DFT results

CuMg2Y2(110) surface (Ibam, #72), slab thickness = 11.5 Å; DFT (r2SCAN); work function 3.39 eV
Ni2PtRh(100) surface (I-4m2, #119), slab thickness = 5.5 Å; TASK; work function 4.54 eV